Simulation summary

r2SCAN meta-GGA gives Au_Pd (site 3 of 3) in Ti₄Pd₅Zn (P4/mmm) (substitution level 1/20) a density of electronic states g(E) within roughly 0.4 eV on either side of the Fermi level of 0.975 states/eV per atom.

HSE06 hybrid DFT gives a (001) film of Ba2LaO3 (about 12 Å thick (on the ordered crystal's own axes)) a density of electronic states g(E) within roughly 0.2 eV on either side of the Fermi level of 0.254 states/eV per atom.